HSEsol predicts that CsMg4Bi3 (P4/mmm) has an energy of formation of -0.48 eV/atom.
GGA-PBE predicts that CoNiSi (P-62m) has an energy of formation of -0.44 eV/atom.
GGA-PBE gives half-Heusler TiNiSn an energy of formation of -0.54 eV/atom.
r2SCAN+rVV10 predicts that Ba<sub>2</sub>BiO<sub>3</sub>I (P2<sub>1</sub>/m) has an energy of formation of -2.26 eV/atom.
r2SCAN+rVV10 gives BiBO<sub>3</sub> (P2<sub>1</sub>) an energy of formation of -1.95 eV/atom.
HSE06 predicts that NaLi5(CO3)3 (C2) has an energy of formation of -1.93 eV/atom.
r²SCAN gives K<sub>2</sub>BC<sub>3</sub>N<sub>3</sub> (Fdd2) an energy of formation of -0.29 eV/atom.
GGA-PBE predicts that PrPdPtB (P3<sub>2</sub>12) has an energy of formation of -0.78 eV/atom.
r2SCAN+U gives NbV<sub>3</sub>O<sub>8</sub> (Immm) an energy of formation of -2.63 eV/atom.
r2SCAN+rVV10 gives RbCuBrCl<sub>2</sub> (I4/mcm) an energy of formation of -1.32 eV/atom.
r²SCAN gives CaZrN<sub>2</sub> (R-3m) (spin polarisation off) an energy of formation of -1.77 eV/atom.
r2SCAN+rVV10 gives Na<sub>2</sub>CuBe<sub>3</sub>P<sub>3</sub> (Cm) an energy of formation of -0.41 eV/atom.